Simulation summary

Task: estimate the MACE-MPA-0 (machine-learned potential) result for Cd3S2O (space group Cc).
Answer: modulus of rigidity (Hill average) 17.83 GPa, E_VRH 48.82 GPa, maximum zone-centre phonon frequency ω_max of the modelled cell 391.6 cm^-1, excess enthalpy over a mechanical mixture of P63mc CdO and P63mc CdS 27.47 meV per atom, ν_H 0.369 and polycrystalline P-wave velocity 4.099 km s⁻¹

Task: estimate the HSE06 hybrid DFT result for the (110) facet of Cu₇Ag₂ (space group I4/mmm) (3.9 Å film).
Answer: calculated band gap E_g 0.0 eV

Q: What does r2SCAN meta-GGA give for Mg substituting for In in ScZr9In2 (space group P4/mmm) (1 in 8)?
A: The density of states N(E) averaged over approximately E_F ± 0.4 eV is 1.037 states/eV per atom.

Task: estimate the AM05 result for a neutral In monovacancy (site 4 of 4) in ordered In₀.₈Ga₀.₂As (space group Cm) (30-atom cell).
Answer: calculated occupied-unoccupied gap 0.000 eV

Q: What does HSE06 hybrid DFT give for a neutral Y monovacancy in HfY₂O₅ (space group C2/c) (32-atom cell)?
A: The mean outward relaxation of the nearest neighbours around the defect is 0.243 angstrom and the maximum displacement of a host atom from its unrelaxed position is 0.738 angstrom.

Task: estimate the DFT (PBEsol) result for C substituting for B in HfRuCo2B (space group P2/m) (1 in 6).
Answer: unit-cell parameter a 3.841 angstrom, unit cell dimension b 3.841 angstrom, cell length c 4.037 angstrom, mean distance between the dopant and its 6 nearest neighbours 1.914 angstrom and relative change in volume per atom -0.441 %

Q: What does HSE06 hybrid DFT give for the (100) facet of ordered In₀.₂Ga₀.₈As₀.₂Sb₀.₈ (space group Imm2) (8.7 Å film)?
A: The surface energy is 0.5 J m-2.

Q: What does SOGGA give for Au at the Mo position in tetragonal MoGe₂ (1 in 16)?
A: The density of states N(E) averaged over approximately E_F ± 0.4 eV is 0.247 states/eV per atom.

In the lab, undoped SrTa2O6 (orthorhombic, Pnma) shows a band gap of 4.4 eV.
Task: estimate the HSE06 hybrid DFT result for Br substituting for O (site 2 of 4) in SrTa2O6 (space group Pnma) (1 in 24) (remark: doubtful: the k-mesh, or the interpolation on it, may be too coarse).
Answer: calculated width of the largest electronic gap close to E_F 3.706 eV and calculated occupied-unoccupied gap 0.296 eV

Task: estimate the SevenNet-l3i5 (machine-learned potential) result for the neutral N interstitial in MnCrV₂ (space group Fm3̄m) (32-atom cell, from the pure elements).
Answer: defect formation enthalpy ΔH_f -2.1 eV

Q: What does GAM give for C at the O position (site 1 of 4) in ZnBa₂O₃ (space group C2/c) (1 in 12) (remark: doubtful)?
A: The calculated width of the largest electronic gap close to E_F is 0.900 eV.

Q: What does r2SCAN+D3(BJ) give for Sb at the S position (site 1 of 4) in ordered Ga₀.₆₂₅Al₀.₃₇₅Se₀.₅S₀.₅ (space group P3m1) (1 in 12)?
A: The unit-cell parameter a is 3.700 angstrom, the cell length c is 31.61 angstrom, the mean distance between the dopant and its 3 nearest neighbours is 2.573 angstrom and the relative change in volume per atom is 1.451 %.

Task: estimate the r2SCAN+SOC result for the (101̄0) facet of Ir₃Mo (space group P6₃/mmc) (14.2 Å film) (remark: doubtful: it includes the strain energy of another functional's geometry).
Answer: surface energy 3.0 J m-2

Task: estimate the r2SCAN+rVV10 result for a neutral Pt vacancy in RhCo2Pt (space group P4/mmm) (32-atom cell).
Answer: density of states N(E) averaged over approximately E_F ± 0.4 eV 0.835 states/eV per atom, electron spin polarization in an energy window around E_F -54.92 %, cell spin magnetic moment 43.82 μB and maximum spin magnetic moment on a single atom 2.231 μB

Q: What does SevenNet-0 (machine-learned potential) give for Pd₁₂RhCo₂ (space group C2/m)?
A: The modulus of rigidity (Hill average) is 49.36 GPa, the E_VRH is 134.8 GPa, the maximum zone-centre phonon frequency ω_max of the modelled cell is 205.0 cm^-1, the excess enthalpy over a mechanical mixture of R3̄m RhPd₄ and R3̄m CoPd₄ is 2.597 meV per atom, the ν_H is 0.365 and the polycrystalline P-wave velocity is 4.567 km s⁻¹.

Q: What does HSE06 hybrid DFT give for Ag₆Y₂Ca (space group P6/mmm)?
A: The calculated band gap E_g is 0.0 eV.